Calculated properties

When the reaction Al(N(CH3)2)3* + TiCpCl3* → Al(N(CH3)2)3Cl* + TiCpCl2* on Al-terminated γ-TiAl(110) is calculated with RPBE//rev-vdW-DF2 (remark: this method puts whole depositions too far uphill; may include the slab's own magnetism), the reaction energy with each species adsorbed separately is -0.32 eV.